First-principles data

r2SCAN+U predicts that manganochromite (MnCr2O4) has a shear modulus of 71 GPa and a Young's modulus of 188 GPa.
r2SCAN+rVV10 predicts that a (001) slab of ThTe4 [No. 125] has an ionization potential of 5.4 eV.